Calculations on ordered Ag<sub>2</sub>PtIn<sub>0.5</sub>Al<sub>0.5</sub> (P-6m2, No. 187) with r2SCAN+SOC (remark: doubtful) yield a density of states within about 0.2 eV of the Fermi level of 0.408 states/eV per atom.